Computed values

r2SCAN-D4/SMD//B3LYP-D4 run on reaction H2O2 + Zn(OH)(OIn(OH)2(H2O))(H2O)2 → Zn(OH)(OOH)(H2O)2 + In(OH)3(H2O) in water, 1 M in pure H2O, no dissociation, no explicit solvent waters (remark: checked against only a few measurements) finished: Gibbs energy of reaction at 25 °C = 65.6 kJ/mol
PBE0-D3(BJ)/SMD//B3LYP-D4 run on the aqueous reaction HF + Si(OH)3(OHf(OH)3) → SiF(OH)3 + Hf(OH)4, undissociated molecules at 1 mol/L in pure water, no explicit solvent (remark: checked against only a few measurements; the continuum hydrates HF too weakly) finished: Gibbs energy of reaction at 25 °C = -17.5 kJ/mol
DLPNO-CCSD(T)/CBS//B3LYP-D4 plus ωB97M-V/SMD solvation run on reaction H2O2 + Ga(OH)2(OGaF2(H2O))(H2O) → GaF2(OOH)(H2O) + Ga(OH)3(H2O) in water, 1 M in pure H2O, no dissociation, no explicit solvent waters (remark: checked against only a few measurements) finished: Gibbs energy of reaction at 25 °C = 47.7 kJ/mol
r2SCAN-D4/SMD//B3LYP-D4 run on the aqueous reaction H2O + [BF2(OH)2]⁻ → HF + [BF(OH)3]⁻, undissociated molecules at 1 mol/L in pure water, no explicit solvent (remark: ωB97M-V favors borates' fluorination far too much, to judge by measurements; the continuum hydrates HF too weakly) finished: Gibbs energy of reaction at 25 °C = 56.4 kJ/mol
ωB97M-V/C-PCM//B3LYP-D4 run on reaction H2O + Y(OH)2(OSi(OH)3)(H2O) → Si(OH)4 + Y(OH)3(H2O) in water, 1 M in pure H2O, no dissociation, no explicit solvent waters (remark: checked against only a few measurements) finished: Gibbs energy of reaction at 25 °C = 20.3 kJ/mol
PBE0-D3(BJ)/SMD//B3LYP-D4 run on formation of SiH3(NH2) and SiH(OH)3 from H2O and SiH(OH)2(NHSiH3) in aqueous solution, 1 M in pure H2O, no dissociation, no explicit solvent waters (remark: checked against only a few measurements) finished: Gibbs energy of reaction at 25 °C = -35.0 kJ/mol
DLPNO-CCSD(T)/CBS//B3LYP-D4 plus ωB97M-V/SMD solvation run on formation of SiF2(OH)(OOH) and SiH3(OH) from H2O2 and SiF2(OH)(OSiH3) in aqueous solution, 1 M in pure H2O, no dissociation, no explicit solvent waters (remark: checked against only a few measurements) finished: Gibbs energy of reaction at 25 °C = 37.6 kJ/mol
DLPNO-CCSD(T)/CBS//B3LYP-D4 plus ωB97M-V/SMD solvation run on the aqueous reaction CH3C(O)OOH + SiH(GeH3)2(SiH3) → CH3COOH + SiH(GeH3)2(OSiH3), undissociated molecules at 1 mol/L in pure water, no explicit solvent (remark: checked against only a few measurements) finished: Gibbs energy of reaction at 25 °C = -490.2 kJ/mol
DLPNO-CCSD(T)/CBS//B3LYP-D4 plus ωB97M-V/SMD solvation run on formation of SiF2Cl(OSiH3) and SiH3(OH) from HCl and SiF2(OSiH3)2 in aqueous solution, 1 M in pure H2O, no dissociation, no explicit solvent waters (remark: checked against only a few measurements) finished: Gibbs energy of reaction at 25 °C = 32.6 kJ/mol
r2SCAN-D4/SMD//B3LYP-D4 run on formation of H2O and GeF3(OGeH3) from H2O2 and GeF3(GeH3) in aqueous solution, 1 M in pure H2O, no dissociation, no explicit solvent waters (remark: checked against only a few measurements) finished: Gibbs energy of reaction at 25 °C = -327.2 kJ/mol
r2SCAN-D4/SMD//B3LYP-D4 run on reaction H2O2 + Y(OH)2(OYF(OH)(H2O))(H2O) → YF(OH)(OOH)(H2O) + Y(OH)3(H2O) in water, 1 M in pure H2O, no dissociation, no explicit solvent waters (remark: checked against only a few measurements) finished: Gibbs energy of reaction at 25 °C = 24.4 kJ/mol
ωB97M-V/C-PCM//B3LYP-D4 run on formation of SiF(OH)2(SiH3) and SiH4 from H2O and SiF(OH)(SiH3)2 in aqueous solution, 1 M in pure H2O, no dissociation, no explicit solvent waters (remark: checked against only a few measurements) finished: Gibbs energy of reaction at 25 °C = -134.3 kJ/mol
ωB97M-V/SMD//B3LYP-D4 run on aqueous reaction Si(OH)2(OSiH3)(CH(CH3)2) + H2O → Si(OH)3(CH(CH3)2) + SiH3(OH), 1 M in pure H2O, no dissociation, no explicit solvent waters (remark: checked against only a few measurements) finished: Gibbs energy of reaction at 25 °C = 6.9 kJ/mol, electronic energy of reaction = 20.5 kJ/mol
ωB97M-V/SMD//B3LYP-D4 run on the aqueous reaction H2O2 + GeH(GeH3)3 → H2O + GeH(GeH3)2(OGeH3), undissociated molecules at 1 mol/L in pure water, no explicit solvent (remark: checked against only a few measurements) finished: Gibbs energy of reaction at 25 °C = -335.4 kJ/mol, electronic energy of reaction = -348.7 kJ/mol
r2SCAN-D4/SMD//B3LYP-D4 run on the aqueous reaction H3PO4 + Ti(OH)2(OOH)(NHTi(OH)3) → Ti(OH)2(OOH)(OP(O)(OH)2) + Ti(OH)3(NH2), undissociated molecules at 1 mol/L in pure water, no explicit solvent (remark: checked against only a few measurements) finished: Gibbs energy of reaction at 25 °C = -70.2 kJ/mol
DLPNO-CCSD(T)/CBS//B3LYP-D4 plus ωB97M-V/SMD solvation run on formation of SiF(OSiH3)3 and H2O from HF and Si(OH)(OSiH3)3 in aqueous solution, 1 M in pure H2O, no dissociation, no explicit solvent waters (remark: checked against only a few measurements; the continuum hydrates HF too weakly) finished: Gibbs energy of reaction at 25 °C = -33.7 kJ/mol